Calculated properties

ZrSnTe3 (Pnma)
functional: r2SCAN+rVV10
density ρ: 5.96 g/cm³
cohesive energy: 4.12 eV atom⁻¹

InOBr (Pmmn)
functional: r2SCAN+rVV10
density ρ: 5.49 g/cm³
formation energy with respect to competing phases: -2 meV per atom
cohesive energy: 3.84 eV atom⁻¹

CoGa2Al (Cmcm)
functional: DFT (r2SCAN)
density ρ: 6.74 g/cm³
formation energy with respect to competing phases: 87 meV per atom
cohesive energy: 3.68 eV atom⁻¹
DOS at the Fermi level: 0.26 per eV per atom

Ca2Pd5Bi3 (Cmc2_1)
functional: r2SCAN+rVV10
density ρ: 9.69 g/cm³
formation energy with respect to competing phases: 37 meV per atom
cohesive energy: 3.97 eV atom⁻¹
DOS at the Fermi level: 0.39 per eV per atom

RbNaSe2O7 (P-1)
functional: DFT (r2SCAN)
density ρ: 3.58 g/cm³
formation energy with respect to competing phases: -8 meV per atom
cohesive energy: 3.62 eV atom⁻¹

PrMnSi2 (Cmcm)
functional: DFT (r2SCAN)
density ρ: 5.54 g/cm³
formation energy with respect to competing phases: -6 meV per atom
DOS at the Fermi level: 0.32 per eV per atom

scheelite-type HfSiO4 (I41/a)
functional: DFT (r2SCAN)
density ρ: 7.71 g/cm³
formation energy with respect to competing phases: 71 meV per atom
cohesive energy: 7.11 eV atom⁻¹
measured: density 7.76 g/cm³ (scheelite type)

Mg2Pd2Si (Immm)
functional: DFT (r2SCAN)
density ρ: 5.67 g/cm³
formation energy with respect to competing phases: 59 meV per atom
cohesive energy: 3.84 eV atom⁻¹
DOS at the Fermi level: 0.30 per eV per atom

ordered SiSe0.25S0.75 (P-1)
functional: r2SCAN+D4
density ρ: 2.97 g/cm³
formation energy with respect to competing phases: 434 meV per atom

BaScO3 (Pm-3m)
functional: DFT-PBEsol
density ρ: 5.37 g/cm³
formation energy with respect to competing phases: 99 meV per atom
DOS at the Fermi level: 0.73 per eV per atom

CuHg2GaSe4 (I-42m)
functional: DFT-PBEsol
density ρ: 7.08 g/cm³
formation energy with respect to competing phases: 14 meV per atom
DOS at the Fermi level: 0.01 per eV per atom

ScMgCo4B4 (P4/mmm)
functional: DFT (r2SCAN)
density ρ: 5.87 g/cm³
formation energy with respect to competing phases: 21 meV per atom
cohesive energy: 5.30 eV atom⁻¹
DOS at the Fermi level: 0.45 per eV per atom

UHfNb2C4 (R3m)
functional: DFT (r2SCAN)
density ρ: 10.85 g/cm³
formation energy with respect to competing phases: 39 meV per atom
cohesive energy: 7.57 eV atom⁻¹
DOS at the Fermi level: 0.57 per eV per atom

Zn8HfTi7F48 (R-3)
functional: r2SCAN0
density ρ: 3.79 g/cm³
formation energy with respect to competing phases: 2 meV per atom

MgSnF4 (C2)
functional: rev-vdW-DF2
density ρ: 4.25 g/cm³
formation energy with respect to competing phases: 41 meV per atom

clinopyroxene-type LiVO3
functional: DFT (r2SCAN)
density ρ: 3.03 g/cm³
formation energy with respect to competing phases: -4 meV per atom
cohesive energy: 5.48 eV atom⁻¹
measured: density 3.0005 g/cm³ (monoclinic)

PbMg14FeSi8O32 (P-1)
functional: r2SCAN+U
density ρ: 3.71 g/cm³
formation energy with respect to competing phases: 43 meV per atom

LaScSb (I4/mmm)
functional: r2SCAN+rVV10
density ρ: 5.91 g/cm³
cohesive energy: 4.79 eV atom⁻¹

Cs2SnAs2Se9 (P2_1)
functional: r2SCAN+rVV10
density ρ: 4.77 g/cm³
formation energy with respect to competing phases: 0 meV per atom
cohesive energy: 3.08 eV atom⁻¹
measured: Cs2SnAs2Se9 (monoclinic): density 4.761 g/cm³ (calculated from X-ray cell)

La7Ag8IrO16 (R-3m)
functional: B3LYP
density ρ: 6.18 g/cm³
formation energy with respect to competing phases: 72 meV per atom

SrLu2O4 (Pnma)
functional: DFT (r2SCAN)
density ρ: 8.50 g/cm³
formation energy with respect to competing phases: -27 meV per atom
cohesive energy: 6.71 eV atom⁻¹

NbNiGe (Pnma)
functional: DFT (r2SCAN)
density ρ: 8.78 g/cm³
formation energy with respect to competing phases: -99 meV per atom
cohesive energy: 5.50 eV atom⁻¹
DOS at the Fermi level: 0.54 per eV per atom

SrCaAu2 (Pmma)
functional: DFT (r2SCAN)
density ρ: 7.90 g/cm³
formation energy with respect to competing phases: 16 meV per atom
cohesive energy: 3.50 eV atom⁻¹
DOS at the Fermi level: 0.62 per eV per atom

U2Os3Al (R-3m)
functional: DFT (r2SCAN)
density ρ: 17.19 g/cm³
formation energy with respect to competing phases: 9 meV per atom
cohesive energy: 6.78 eV atom⁻¹
DOS at the Fermi level: 1.14 per eV per atom

β-Ag2MoO4
functional: DFT (r2SCAN)
density ρ: 6.21 g/cm³
formation energy with respect to competing phases: -25 meV per atom
cohesive energy: 4.56 eV atom⁻¹
measured: density 6.18 g/cm³ (cubic, 298 K)

Pb15TiO17 (Pmm2)
functional: DFT (r2SCAN)
density ρ: 8.78 g/cm³
formation energy with respect to competing phases: 6 meV per atom
cohesive energy: 4.32 eV atom⁻¹

ceria (CeO2) (Fm-3m)
functional: DFT (r2SCAN)
density ρ: 7.11 g/cm³
formation energy with respect to competing phases: -129 meV per atom
cohesive energy: 6.94 eV atom⁻¹
measured: density 7.216 g/cm³ (fluorite, 299 K, X-ray density)

Zr2SiAsTe2 (P-4m2)
functional: DFT (r2SCAN)
density ρ: 6.19 g/cm³
formation energy with respect to competing phases: 25 meV per atom
cohesive energy: 4.87 eV atom⁻¹
DOS at the Fermi level: 0.23 per eV per atom

aluminate sodalite Sr4Al6O12S
functional: DFT (r2SCAN)
density ρ: 3.07 g/cm³
formation energy with respect to competing phases: 9 meV per atom
cohesive energy: 6.10 eV atom⁻¹

UNiGa5 (P4/mmm)
functional: DFT (r2SCAN)
density ρ: 8.86 g/cm³
formation energy with respect to competing phases: -12 meV per atom
cohesive energy: 3.88 eV atom⁻¹
DOS at the Fermi level: 0.48 per eV per atom

CaBiMg28Cr2O32 (C2/m)
functional: r2SCAN+U
density ρ: 4.03 g/cm³
formation energy with respect to competing phases: 172 meV per atom

Nb8Rh (I4/mmm)
functional: DFT (r2SCAN)
density ρ: 8.95 g/cm³
formation energy with respect to competing phases: -8 meV per atom
cohesive energy: 6.48 eV atom⁻¹
DOS at the Fermi level: 0.78 per eV per atom